DFT-PBEsol predicts that SrCd6ZnAg3 (Amm2) has a computed energy gap of 0.0 eV.
DFT-HSE06 gives Ta2SnO6 (C2/m, No. 12) (-1.6% equibiaxial strain in (001)) a computed energy gap of 3.2 eV.
DFT-HSE06 predicts that ordered Mg0.5Zn0.5Se (Pmm2, No. 25) has a computed energy gap of 2.9 eV.
optB88-vdW gives ordered CuI0.75Cl0.25 (P-43m, No. 215) (-0.5% equibiaxial strain in (001)) a computed energy gap of 1.0 eV.